DFT results

Within PET-OMat-S (machine-learned potential), a (100)-oriented surface of Ag2In3 (space group P4/mbm) (3.7 Å thick film) is found to have a γ_surf of 0.53 J/m². Within HSE06+D3, ZrSe2Cl2 (space group C2/m) is found to have an average spacing between neighboring layers of 6.479 Å. Mo4Cr5 (space group I4/mmm) was studied in MS1, where its calculated E_gap equals 0.00 eV. Substitutional lithium on the palladium site (LiPd) in CaPd4Sn2 (space group I4/mcm) (1/16 substitution) was studied in r2SCAN, where its substitution energy equals 0.04 eV. Substitutional cadmium on the gallium site (CdGa) (site 2 of 2) in hexagonal Ga2S3 (space group P6_1) (1/12 substitution) was studied in BEEF-vdW, where its cell spin magnetic moment equals 1 μ_B and its largest atomic spin magnetic moment equals 0.337 μ_B. MnIrCoAl (space group F-43m) was studied in PBEsol+DMFT, where its largest screened d-shell local moment in the paramagnetic phase equals 3.440 μ_B and its max. instantaneous d moment equals 3.629 μ_B. Within r2SCAN, Fe2Co3Pt2 (space group C2/m) (remark: doubtful: it relaxed to a cell whose proportions differ from the given one's by over 8%) is found to have a bulk modulus of 203 GPa. Within r2SCAN, substitutional silver on the aluminum site (AgAl) (next to 6 Al and 8 Ru) in Ru2Al3 (space group I4/mmm) (1/15 substitution) is found to have a density of states within about 0.4 eV of the Fermi energy of 0.315 states/eV per atom. Within HSE06, a neutral Sn-on-Te antisite in SnGeSeTe (space group Pm) (32-atom cell) is found to have a calculated occupied-unoccupied gap of 0.000 eV. Within PBEsol, Mg4CuGa (space group C2/c) is found to have a min. optical phonon freq. at Γ (imag. as negative) of 68.05 cm-1. Hf2Ti2SSe7 (space group P3m1) was studied in rMS-RPBEl (remark: doubtful: the average over energy may be far from the value at the Fermi level itself, and can even change the other way), where its density of states within about 0.4 eV of the Fermi energy equals 0.198 states/eV per atom. A neutral titanium vacancy (VTi) (6-fold site) in Ti3PtC2 (space group P6_3/mmc) (pure-element reservoirs, 48-atom supercell) was studied in MACE-MPA-0 (machine-learned potential), where its ΔEf equals 6.22 eV. Substitutional barium on the lanthanum site (BaLa) in La3Se4 (space group I-43d) (1/12 substitution) was studied in PBEsol, where its density of states within about 0.4 eV of the Fermi energy equals 0.641 states/eV per atom. Within HSE06, the neutral hydrogen interstitial (H_i) in Cd2BiAsO6 (space group Cmc2_1) (periodic cell with 40 atoms) is found to have a calculated max. energy gap near EF of 3.511 eV and a calculated occupied-unoccupied gap of 0.000 eV. Substitutional thallium on the indium site (TlIn) (site 3 of 3) in Sr2AuIn3 (space group Cm) (1/12 substitution) was studied in HSE03, where its density of states within about 0.4 eV of the Fermi energy equals 0.420 states/eV per atom. Within HLE16, RbSnCl2I (space group P-1) (remark: doubtful) is found to have an electron effective mass of 0.36 mₑ.